Simulation summary

r2SCAN+rVV10 run on AlGaNi2S5 (#160) finished: atomic volume = 17.5 Å³ per atom
r²SCAN run on Be2Cd3O5 (#63) finished: magnetization M = 0.00 Bohr magnetons per atom
G₀W₀@r2SCAN run on Tm2S3 (#12) (remark: 4f levels left out) finished: lowest direct QP gap from one-shot GW starting from r2SCAN = 3.58 eV, G₀W₀/r²SCAN gap difference Eg(direct) − Eg(fundamental) = 0.32 eV
r2SCAN+rVV10 run on BiSc2AlTe5 (P3m1) finished: atomic volume = 31.5 Å³ per atom
r2SCAN+U run on V2TiO6 (#12) finished: E_form = -2.74 eV per atom
r²SCAN run on Mg2Cu3Si (P63/mmc) finished: atomic volume = 14.0 Å³ per atom
r2SCAN+rVV10 run on Pb3CdZn2O12H6 (#30) finished: bulk modulus B = 132 GPa
r²SCAN run on CrY (#129) finished: atomic volume = 24.3 Å³ per atom
r²SCAN run on TaNb4Fe4Si4 (I4/m) finished: magnetization M = 0.00 Bohr magnetons per atom
r²SCAN run on PdMgC (#131) finished: mass density = 5.57 g/cc, decomposition energy (negative if stable) = 867 meV atom⁻¹, cohesion energy = 4.09 eV per atom, electronic density of states at the Fermi level N(EF) = 0.53 per eV per atom
r²SCAN run on ZrCu2O3 (#8) finished: E_form = -2.01 eV per atom
r²SCAN run on HfMoCo5ZnGa2 (C2/m) finished: largest atomic magnetic moment = 1.30 μB, saturation magnetization = 0.00 T, magnitude of the spin polarisation P at the Fermi energy = 0.00 %, FM stabilisation energy against the most favourable competing order = -31 meV per magnetic atom
r²SCAN run on FeSiAsTe (P1) finished: shear modulus μ = 14 GPa, Young's modulus of elasticity = 35 GPa
r2SCAN+DMFT at 600 K with a fixed double counting run on MgCo2Be8Si (P-4m2), double counting: fixed, bands: r2scan, kelvin: 600 finished: spectral weight on magnetic ions normalised to the total at the poorer edge of the DMFT energy gap, assigned 0 if there is no gap or a broad band sets it = 0.00 %
r2SCAN+U+rVV10 run on Cu2CoSbO5 (P21/c) finished: E_form = -1.12 eV per atom
r2SCAN+rVV10 run on PtSnO4(CO2) (P21) finished: E_form = -1.29 eV per atom